Formula  Space group  Theory  Ti spin magnetic moment ms [μ_B]
CdI2-type titanium dichloride  P-3m1, No. 164  MS2  1.49